DFT results

According to HSE06 on r²SCAN geometries, a Zn atom (neighbours O at 1.93, 1.99 and 2.02 Å; H at 1.68 Å; nearest metal In at 3.09 Å; 1.68 Å from the defect) at an O vacancy holding one H (charge -1; as H on metal; the missing O was bonded to 2 In and 2 Zn; nearest metals Zn at 1.9 Å, In at 2.1 Å, Zn at 2.7 Å, In at 3.0 Å and Ga at 3.2 Å) in amorphous In-Ga-Zn oxide (In:Ga:Zn = 1:1:2) (remark: such values missed their lab check; a learned potential made the glass; metals trap two of the electrons, and in HSE06 such forms are almost never as stable as charge +1) has a ⁶⁷Zn quadrupolar coupling constant C_Q of -20.8 MHz and a quadrupolar asymmetry of 0.32.
According to r2SCAN, an O atom (bonded to 2 In and 1 Zn; 3.11 Å from the defect) at an O vacancy (charge 0; the missing O was bonded to 2 In and 1 Zn; nearest metals In at 1.7 Å, In at 1.9 Å, Zn at 2.0 Å, Zn at 2.9 Å and Ga at 3.6 Å) in amorphous InGaZnO_x (In/Ga/Zn molar ratio 2/1/2) (remark: such values missed their lab check; a learned potential made the glass) has an oxygen-17 quadrupolar coupling C_Q of 4.46 MHz and a quadrupolar asymmetry of 0.22.
According to PBEsol on HSE06 geometries, a Zn dopant on a Ga site neighboring a vacant As site (ZnGa–VAs) in zinc-blende GaAs (F-43m) (charge +1, spin 1/2, about Cs symmetry, nucleus: As with 4 Ga at 2.45 to 2.46 Å, 6.19 Å from the atom with the most spin) (remark: this charge is never the stable one; the sign means little, as η is near 1) has a ⁷⁵As nuclear quadrupole coupling constant of -5.21 MHz.
According to optB88-vdW//rev-vdW-DF2, SiCl$_{4}$* on acac-precovered NiSi(111) (mixed Ni–Si termination, 1.9 acac ligands/nm²) (1.54 nm² cell, acac: acetylacetonate) (remark: the same calculation in rev-vdW-DF2 missed its lab check on clean surfaces) has an E$_{ads}$ (negative if bound) of -0.69 eV.
According to PBE0-D3(BJ)/SMD//B3LYP-D4, aqueous Al-N scission with HCl as the etching species (Al(NH$_{2}$)$_{2}$(NH$_{3}$)-NHAl(NH$_{2}$)$_{2}$(NH$_{3}$) cluster for AlN) (with 3 extra waters treated explicitly, 1 mol L⁻¹ preassembled etchant, direct pathway involving no adduct) (remark: this method missed its lab check; the change with temperature is unreliable; the metal has fewer neighbors than in many solids, so may react far more easily than its film; the metal may hold too few waters; ωB97M-V's barriers on metals are below measured ones; forms with a further bridge, which can be much lower, were left out) has a log10 of the Eyring rate constant per bond (s⁻¹) at 80 °C and 1 M preassociated etchant of -2.9.
At the harmonic transition-state theory on r²SCAN+rVV10//rev-vdW-DF2 level, the reaction CH$_{3}$CH(CH$_{3}$)OH* → CH$_{3}$CH(CH$_{2}$)OH* + H* on Ru(0001) precovered with 1.3 hfac per nm² (1.59 nm² cell, hfac: hexafluoroacetylacetonate) (remark: the same calculation in rev-vdW-DF2 missed its lab check on clean surfaces' barriers; any barrier to entering the layer is left out; may be too fast, as any rise to the separated fragments isn't counted) shows a log10 γ (reaction probability per gas-phase collision with the surface, no blocking by the layer, 300 °C) of 0.0.
According to ωB97M-V/SMD//B3LYP-D4, H$_{2}$PO$_{4}$⁻-mediated Si–N bond breaking in the Si(NH$_{2}$)$_{2}$(OH)-NH$_{2}$ cluster model of silicon nitride in water (3 additional explicit H₂O, etchant at 1 mol L⁻¹, associative reaction path) (remark: this method missed its lab check; the change with temperature is unreliable; ωB97M-V's Si-N barriers are far below those from measured etch rates) has a Gibbs free energy barrier at 80 °C (largest rise from the reactants or any preceding minimum) of 36.3 kJ/mol, a log₁₀(k$_{TST}$/s⁻¹) per bond (80 °C, [etchant] = 1 M) of 7.5, a Gibbs free energy barrier at 160 °C (largest rise from the reactants or any preceding minimum) of 51.6 kJ/mol and a log₁₀(k$_{TST}$/s⁻¹) per bond (160 °C, [etchant] = 1 M) of 6.7.
At the HSE06 level, the F interstitial ($\mathrm{F_{i}}$) in cubic Ga$_{3}$AlP$_{4}$ (P-43m) (alloy with an ordered atomic arrangement) shows a nearest-neighbour distance d$_{NN}$ of F (neighbour: P), charge +1 of 1.74 Å and a nearest-neighbour distance d$_{NN}$ of F (neighbour: Al), charge -1 of 1.85 Å.